Task: estimate the revPBE result for GeC₅Si₂ (space group Cm) (-1% uniaxial strain parallel to [100]).
Answer: calculated band gap 1.22 eV

Q: What does PBE give for Ba₂BiTaO₆ (space group P4/mmm) (with the lattice vectors of Pb₂BiTaO₆) (remark: doubtful)?
A: The average DOS within approximately ±0.2 eV of the Fermi level is 0.106 states/eV per atom.

Task: estimate the vdW-DF result for CrSBr (space group Pmmn).
Answer: cell volume per atom 24.3 Å³ per atom

Task: estimate the PBEsol result for ordered TiPtGe₀.₅Si₀.₅ (space group P4̄m2) (biaxially strained by +1.5% in the (001) plane, cell otherwise fixed) (remark: doubtful).
Answer: static dielectric constant κ 24.4

Task: estimate the SevenNet-0 (machine-learned potential) result for In₃GaN₃As (space group P3m1) (+1% biaxial strain parallel to (112̄0)) (remark: doubtful: it relaxed to a cell whose proportions differ from the given one's by over 8%).
Answer: energy difference ΔE with respect to the unstrained lattice 0.956 meV per atom and average in-plane stress (tensile positive) 0.911 GPa

Task: estimate the PET-OMAD-S+D3(BJ) (machine-learned potential) result for In₂AlAs₃ (space group C222).
Answer: cell volume per atom 25.5 Å³ per atom

Task: estimate the r2SCAN result for Mo₂Ni₃P (space group P6₃/mmc) (-2.25% biaxial strain parallel to (101̄0)).
Answer: average DOS within approximately ±0.4 eV of the Fermi level 0.777 states/eV per atom

Q: What does GFN1-xTB (tight binding) give for BN (space group Fmm2) (uniaxial ε_[001] = -3%, ε⊥ = 0)?
A: The frequency of the lowest Γ-point optical mode (negative values denote imaginary frequencies) is 614.2 cm⁻¹.